formula & symmetry & system & method & remark & result & measured \\
\hline
4H-SiC & P63mc & F on C's site, on the quasi-cubic site of C, net spin 0 μB at charge +3 and 1 μB at charge +2, in a metastable form at charge +3 & DD-r2SCAN & one charge is never the lowest (negative U) & E(+3/+2) - E_VBM 1.30 eV; E_CBM - E(+3/+2) 2.20 eV & - \\
O interstitial in amorphous In-Ga-O (In:Ga = 2:1) & - & site hosting a peroxide anion at net defect charge 0, cation–O distances 1.86 Å (Ga) and 2.17 Å (In) for one atom, 2.22 and 2.52 Å (both In) for the other & HSE06 & a learned potential made the glass; not checked against measurements, and a related check on crystals missed; one site in one model; includes a lasting rearrangement of the glass & E(0/-2) - E_VBM 1.35 eV & - \\
extra Cu atom in amorphous SiOₓ with x = 1.75 & - & average of the lowest-energy sites of the cells & r2SCAN+rVV10 on r2SCAN geometries & not checked against measurements; the glass is a bond-switching model & E(+1/0) - E_VBM 2.95 eV; E(0/-1) - E_VBM 2.99 eV & - \\
rhombohedral barium titanium oxide & R3m & substitutional carbon impurity at the oxygen site & r2SCAN with HSE06 band edges & the host's gap is unsure & E(+4/0) - E_VBM 2.52 eV; E_CBM - E(+4/0) 1.44 eV; E(0/-2) - E_VBM 2.72 eV; E_CBM - E(0/-2) 1.24 eV & - \\
rutile stannic oxide & P4_2/mnm & defect pair of a substitutional indium impurity at the tin site and interstitial hydrogen, lowest-energy structure taken separately for each charge & HSEsol & not checked against measurements & E(+1/0) - E_VBM 0.17 eV; d(ET − EV)/dp, +1/0 level -6 meV/GPa; pressure dependence of the (+1/0) level depth below EC, d(EC − ET)/dP 60 meV/GPa & - \\
4% biaxially tensile-strained free-standing ML 2H-WSe2 containing one Nb_W defect & - & - & dielectric-dependent range-separated hybrid r2SCAN & a charge is only barely stable; such values missed their lab check & E(+1/0) - E_VBM 0.03 eV; E_CBM - E(+1/0) 1.93 eV; vacuum-referenced (+1/0) charge transition level -5.82 eV & - \\
diamond-cubic Ge & Fd-3m & Se on Ge's site, net spin 0 μB at charge +2 and 1 μB at charge +1 & HSE06 & - & E(+2/+1) - E_VBM 0.30 eV; E_CBM - E(+2/+1) 0.49 eV & Ge (Fd-3m): defect level above the valence band = 0.22 eV (single crystal, for Se, Se+ level, double donor, Hall effect), defect level below the conduction band = 512 meV (for Se, substitutional double donor, singly ionised state D+ (+/++)) \\
m-zirconium oxide & - & substitutional rhodium impurity at the zirconium site, total spin moment of 1 μB in the -4 charge state and 0 μB in the -5 charge state, with a metastable structure in the -4 charge state & HSE06 & one charge is never the lowest (negative U); it has rearranged away from the named sites & E(-4/-5) - E_VBM 4.45 eV; E_CBM - E(-4/-5) 0.84 eV & - \\
hexagonal La2O3 & P-3m1 & interstitial N & r2SCAN with HSE06 band edges & a lower state may be missing; r2SCAN misplaces the host's 4f levels; the host's gap may be too narrow & E(+3/+2) - E_VBM 1.13 eV; E_CBM - E(+3/+2) 4.15 eV; E(+2/+1) - E_VBM 1.61 eV; E_CBM - E(+2/+1) 3.68 eV; E(+1/0) - E_VBM 2.18 eV; E_CBM - E(+1/0) 3.10 eV & - \\
free-standing 2H-MoS2 monolayer with S at the Mo site & - & - & HSE06 & such values missed their lab check & E(+1/0) - E_VBM 0.28 eV; E_CBM - E(+1/0) 1.94 eV; vacuum-referenced (+1/0) charge transition level -6.10 eV; E(0/-1) - E_VBM 1.55 eV; E_CBM - E(0/-1) 0.67 eV; vacuum-referenced (0/-1) charge transition level -4.82 eV & - \\
B_S defect in a free-standing 1T-HfS2 monolayer & - & - & dielectric-dependent range-separated hybrid r2SCAN & depends on the cell's size; one charge is never the lowest in HSE06 (negative U); such values missed their lab check & E(0/-1) - E_VBM 2.48 eV; E_CBM - E(0/-1) 0.57 eV; vacuum-referenced (0/-1) charge transition level -5.01 eV & - \\
wurtzite GaN & P63mc & Cr on Ga's site, net spin 2 μB at charge +1 and 3 μB at charge 0 & HSE06 & - & E(+1/0) - E_VBM 2.02 eV; E_CBM - E(+1/0) 1.20 eV & - \\